With MACE-MPA-0+D3(BJ) (machine-learned potential), we obtain for LiScTe4 (P21/c) (+1.5% shear strain between [010] and [001]) a total energy per atom referenced to zero strain of 0.292 meV per atom and a shearing stress (τ) of 0.228 GPa.
Calculations on V2SiN2S2 (P-6m2) (-2.4% biaxial strain in the (0001) plane, other dimensions held) with DFT (PBE) yield a total energy per atom referenced to zero strain of 23.27 meV per atom and a mean biaxial stress (tension positive) of -13.90 GPa.